{"formula": "chalcopyrite zinc germanium nitride", "case": "(001) biaxial strain, ε = -1%", "xc": "N12", "total energy per atom referenced to zero strain [meV atom⁻¹]": 1.815, "average in-plane stress (tensile positive) [GPa]": -2.469}